Q: What does r2SCAN+rVV10 give for a wurtzite-phase ZnO (0001) layer between two grounded N-terminated ZrN (111) contacts (8 cation planes thick, rock-salt ZrN strained to fit the film, abrupt single-domain model, at the interface that the polarization points away from) (remark: not checked against measurements)?
A: The areal density of contacts from the film's O to the electrode's Zr is 11.1 per nm², the shortest length of contacts from the film's O to the electrode's Zr is 2.41 Å, the mean length of contacts from the film's O to the electrode's Zr is 2.41 Å, the areal density of contacts from the film's Zn to the electrode's Zr is 33.3 per nm², the shortest length of contacts from the film's Zn to the electrode's Zr is 3.49 Å and the mean length of contacts from the film's Zn to the electrode's Zr is 3.50 Å.